According to DFT-PBEsol, the CaLaS2(110) surface (#123) (11.5 Å film) has an E_surf of 0.6 J/m^2.
According to DFT-HSE06, the (11-20) surface of NaBeP (P63/mmc) (9.2 Å film) has an E_surf of 1.0 J/m^2.
At the vdW-DF-C09 level, the CaPdCuZn(11-20) surface (#160) (8.5 Å film) (remark: doubtful: it includes the strain energy of another functional's geometry) shows an E_surf of 1.4 J/m^2.
At the DFT-r2SCAN level, the (11-20) surface of HfTi3C2N2 (R3m) (7.7 Å film) shows an E_surf of 3.3 J/m^2.
At the EAM (force field) level, the PdAg3(100) surface (#59) (9.3 Å film) shows an E_surf of 1.0 J/m^2.
At the DFT-PBEsol level, the (101) surface of U2N2Te (I4/mmm) (11.0 Å film) shows an E_surf of 1.4 J/m^2.
According to DFT-PBEsol, the Zr2Ti3Ge4(010) surface (#14) (10.3 Å film) has an E_surf of 2.3 J/m^2.
According to PET-MAD-S 1.6 (machine-learned potential), the Ti6CSb2(111) surface (#225) (4.8 Å film) has an E_surf of 1.4 J/m^2.
According to MACE-MPA-0 (machine-learned potential), the Pb4CdS5(100) surface (#71) (8.2 Å film) has an E_surf of 0.2 J/m^2.
At the DFT-HSE06 level, the NaGaO2(110) surface (#122) (7.3 Å film) shows an E_surf of 1.1 J/m^2.
According to HSEsol, the (100) surface of Y2S2Se (Immm) (12.0 Å film) (remark: doubtful: it includes the strain energy of another functional's geometry) has an E_surf of 1.0 J/m^2.
At the HSE12s level, the Ta5Co(100) surface (#12) (14.4 Å film) (remark: doubtful: it includes the strain energy of another functional's geometry) shows an E_surf of 3.2 J/m^2.